Simulation summary

formula & space group & case & method & remark & result \\
\hline
amorphous SiO2 with 4.1×10¹⁴ OH/cm² & - & reaction O-H* + Ru(tmm)(CO)3 → O-Ru(CO)3(tmm·H)* (Ru(tmm)(CO)3 = tricarbonyl(trimethylenemethane)ruthenium) at a full inhibitor layer of pivalic acid (bound by tBuCOOH + OH* → C5H9O2* + H2O; 2.8 per nm²), A = 1.45 nm² per cell & r2SCAN+rVV10 & one patch of a glass that a learned potential made; the slab has a lower form & d_TS(H–C), reacting atoms 1.19 Å; d_TS(Ru–O), reacting atoms 3.20 Å; d_TS(O–H), reacting atoms 1.62 Å; d_TS(Ru–C), reacting atoms 2.63 Å \\
monoclinic HfO2(010) between TiN(001) electrodes with 3.7 more O per nm² & - & Hf atom (bonded to 8 O at 2.14 to 2.28 Å; 3.1 Å into the monoclinic HfO2(010) from the electrode's outer plane) in a stack & PBEsol ΔSCF on r2SCAN geometries & atoms' shifts narrowly missed their lab check; one small model of the interface; the oxide's binding energies are probably too high & Fermi-referenced Hf 4f binding energy of the solid minus the vacuum-referenced value for HfF4 gas -8.18 eV \\
carborundum & P63mc & substitutional Sc on the Si site at the (4,1) stacking fault on the (0001) plane, 4H polytype, Zhdanov stacking sequence running towards the silicon face, in the -1 charge state & HSE06 on r2SCAN geometries (VASP) & not checked against measurements; uncertain by about 0.005 eV from the potential step across the fault & energy change on moving the guest from a bulk cubic site on its lower-energy side of the polar fault to the site nearest the fault plane (negative if bound) 0.213 eV; energy change on moving the guest from a bulk cubic site on its lower-energy side of the polar fault to the lowest-energy site near the fault (negative if bound) 0.091 eV \\
β-trisilicon tetranitride & - & S on the N site (SN), charge -2, spin 1/2, on the N site with 3 Si at a mean 1.74 Å, about C1 symmetry, nucleus: Si with 3 N at 1.77 to 1.85 Å and 1 Si at 2.44 Å, 3.03 Å from the atom with the most spin & DD-PBE0 on HSE06 geometries & this charge is never the stable one; the isotropic part lacks core polarization & isotropic hyperfine constant a(²⁹Si) -22.7 MHz; ²⁹Si dipolar hyperfine coupling T (A∥ = a_iso + 2T) -10.9 MHz \\
a single Rh adatom on TiN(111), with a full layer of NH in the places of the next N & - & unreacted with the surface & PBEsol & the same calculation in r2SCAN+rVV10 missed its lab check; rests on an intact structure that is metastable against reacting with the surface; an idealized termination & binding energy relative to the free atom (positive = bound) 3.64 eV \\
IrH2 + O⁺ dissociation channel of isolated Ir(O)H2⁺ & - & - & ωB97M-V//ωB97X-D3(BJ) & not checked against measurements & D(0 K) 9.04 eV \\
amorphous In-Ga-Zn oxide (In:Ga:Zn = 1:3:6) & - & Zn atom (neighbours O at 1.91, 1.91 and 2.06 Å; nearest metal Ga at 2.88 Å; 1.98 Å from the defect) at an O vacancy (charge +1; the missing O was bonded to 1 In, 1 Ga and 2 Zn; nearest metals Ga at 1.9 Å, Zn at 2.0 Å, Zn at 2.3 Å, In at 2.8 Å and Ga at 3.5 Å) & HSE06 on r2SCAN geometries & not checked against measurements; a learned potential made the glass; the isotropic part lacks core polarization; this form is never the stable one in HSE06 & isotropic ⁶⁷Zn hyperfine coupling constant 155 MHz; ⁶⁷Zn HFC tensor principal value of least magnitude 146 MHz; zinc-67 principal hyperfine parameter A of intermediate magnitude 149 MHz; principal ⁶⁷Zn hyperfine coupling constant of largest magnitude 170 MHz \\
Ag_Pt point defect in suspended monolayer 1T-PtS2 & - & - & r2SCAN+rVV10 & such values missed their lab check & ε(2−/−) − E_v 2.67 eV; E_c − ε(2−/−) -0.61 eV; (-1/-2) transition level referenced to vacuum -4.01 eV \\
reaction CH2CHC(a) → CHCHC(a) + H(a) on IrSi(011), Si termination, b < a < c axis convention & - & - & optB88-vdW//rev-vdW-DF2 & not checked against measurements & reaction energy with each species adsorbed separately 0.28 eV \\
RhF4/Rh(111) & - & - & RPBE//rev-vdW-DF2 & the same calculation in rev-vdW-DF2 missed its lab check & energy of adsorption (negative = exothermic) -2.48 eV; formation energy relative to Rh(s), HF(g) and H2(g) 2.18 eV \\
SiBr4 adsorbed on Mo/Si-terminated tetragonal MoSi2(110) & - & - & detailed balance with unit sticking on optB88-vdW//rev-vdW-DF2 & the same calculation in rev-vdW-DF2 missed its lab check on binding energies & log10 of the rate constant for desorption in s⁻¹ at 200 °C -10.3; log10 of the rate constant for desorption in s⁻¹ at 300 °C -5.8; log10 of the rate constant for desorption in s⁻¹ at 400 °C -2.6 \\
transition state in the aqueous oxidation of the Si-Ge bond of SiH(SiH3)2-GeH3 (a cluster model of SiGe) by peracetic acid & - & 3 further explicit waters, etchant at 1 mol/L, one-step oxidation; at this point: Si-O forms, Ge-O forms, Si-Ge breaks, O-O breaks and 2 H transfers & B3LYP-D4/C-PCM & - & Si-Ge bond distance (bond to the leaving group) 2.484 Å; magnitude of the imaginary frequency ν‡ 508 cm⁻¹; length of the forming Si–O bond 1.839 Å; ∠(forming bond, bond to LG) 74 ° \\